Simulation summary

Ti4Ru7As6 [Im-3m] by revTPSS => net magnetic moment μ 0.00 μ_B/atom
LBO (LiB3O5) [Pna21] by HSE06 => calculated minimum direct band gap 8.35 eV [observed: band gap 7.78 eV (298 K, direct)]
(112)-oriented FeB surface [I4_1/amd, tetragonal], slab: large by r2SCAN => r2SCAN-calculated oxygen adsorption energy ΔE_O -0.53 eV
Al10C3N6 [R3m], neutral N vacancy, N-rich by r2SCAN => E_form 4.91 eV
Li10Lu10O19 [P21/m], neutral Lu vacancy by r2SCAN => change in total cell magnetization due to one vacancy 1 Bohr magnetons
Na3Ga3Te2O12 [R-3c] by r2SCAN => density 4.44 g/cm^3, E_compound − E_competing phases 103 meV/atom, cohesive energy 4.17 eV atom⁻¹
VTc2Ga [Fm-3m] by r2SCAN+rVV10 => net magnetic moment μ 0.00 μ_B/atom
LiHgI3 [I-4] by r2SCAN+rVV10 => density 5.40 g/cm^3, E_compound − E_competing phases 34 meV/atom, cohesive energy 2.06 eV atom⁻¹
CsRbSH2Se [P2_1, monoclinic] by r2SCAN+rVV10 => heat of formation -0.88 eV atom⁻¹
Ba6Al2O9 [I4/m] by HSE06 => calculated minimum direct band gap 4.09 eV
(0001)-oriented Tl2RbI3 surface [P-3m1, trigonal] by r2SCAN => γ_surf 0.15 J/m^2
SiOSe3 [P3_1, trigonal] by r2SCAN+rVV10 => density 3.48 g/cm^3, E_compound − E_competing phases 114 meV/atom, cohesive energy 4.11 eV atom⁻¹